Formula & Symmetry & Case & Functional & Remark & Result \\
\hline
amorphous HfO2 with 6.7 OH per nm² & - & surface Hf atom (bonded to 6 O, and to Cl of the adsorbate; 3.1 Å below the adsorbate-free surface's top heavy atom) beside the adsorbed product of the step O-H* + O-HfCl3* → (O)2HfCl2* + HCl (earlier: HfCl4 binds at O-H and loses Cl as HCl), coverage 0.84 per nm² & HSE06 ΔSCF on r2SCAN+rVV10 geometries & its lab check passed, but had no case like this; one small patch, and a learned potential made the glass; the product may have lower forms; less sure for a transition metal in a compound & core-level Hf 4f7/2 binding-energy shift (relative to the substrate's own line) 0.44 eV \\
single interstitial Ta atom in a-Ru50Ti50 & - & largest-void insertion with ionic relaxation, mean of the per-site values & RPBE on r2SCAN geometries & the same calculation in r2SCAN missed its lab check; a learned potential made the glass; single hops understate the barrier to diffusion & barrier of the easiest single hop 1.02 eV \\
cubic boron nitride & No. 216 & substitutional cobalt on the boron site, charge +1, spin 1/2, about Cs symmetry, nucleus: B with 4 N at 1.55 to 1.56 Å, 2.65 Å from the atom with the most spin, mean of 2 alike & PBEsol on HSE06 geometries & - & isotropic ¹¹B hyperfine coupling a 5.09 MHz; axial ¹¹B hyperfine coupling b (A∥ = a + 2b) 1.26 MHz; quadrupole coupling eQVzz/h of ¹¹B 0.33 MHz; net spin on the atom (in its Voronoi cell) 0.007 electrons \\
amorphous In-Zn oxide (In:Zn = 2:1) & - & O atom (bonded to 2 In and 2 Zn at 2.01 to 2.13 Å), defect-free, quenched sample 6 & r²SCAN & such values missed their lab check; a learned potential made the glass & quadrupole coupling C_Q of ¹⁷O -2.26 MHz; field-gradient asymmetry η 0.35 \\
cubic carbon & No. 227 & carbon self-interstitial paired with aluminum at a substitutional site, charge 0, spin 1/2, about C1 symmetry, nucleus: Al with 5 C at 1.79 to 2.24 Å, part of the defect, 4.11 Å from the atom with the most spin & r2SCAN on HSE06 geometries & the isotropic part lacks core polarization & isotropic ²⁷Al hyperfine coupling a 1.60 MHz; axial ²⁷Al hyperfine coupling b (A∥ = a + 2b) 1.21 MHz \\
monoclinic Al7BN8 & No. 8 & silver at an interstitial site, chemically ordered alloy & r²SCAN & this charge state isn't settled & distance from the Ag atom to its nearest neighbour, N (charge +4) 2.14 Å; distance from the Ag atom to its nearest neighbour, N (charge +2) 2.04 Å; distance from the Ag atom to its nearest neighbour, B (charge +1) 1.97 Å; distance from the Ag atom to its nearest neighbour, B (charge 0) 2.04 Å; distance from the Ag atom to its nearest neighbour, B (charge -1) 1.96 Å \\
zircon-type ZrSiO4 & - & substitutional nitrogen on the oxygen site, total spin moment of 1 μB in the +4 charge state and 2 μB in the +3 charge state & r²SCAN & it has rearranged away from the named sites; the same atoms are lower as another defect; one charge is never the lowest (negative U); such values missed their lab check & relaxation energy (charge +3, from the geometry of charge +4) 0.34 eV \\
Ga-Zn-O in the amorphous phase (Ga:Zn at. ratio 5:1) & - & O atom (neighbours Ga at 1.86 Å (which has 4 O), Ga at 1.89 Å (4 O), Zn at 1.99 Å (4 O); 2.47 Å from the defect) at an O vacancy (charge +2; the missing O was bonded to 2 Ga and 1 Zn; nearest metals Zn at 2.1 Å, Ga at 2.4 Å, Ga at 2.6 Å, Ga at 2.9 Å and Ga at 3.2 Å) & r2SCAN ΔSCF & not checked against measurements; a learned potential made the glass; without the cell's charged background, about 0.2 eV higher per unit of positive charge & core-level O 1s binding-energy shift (relative to its element's mean in the defect-free film) 0.45 eV \\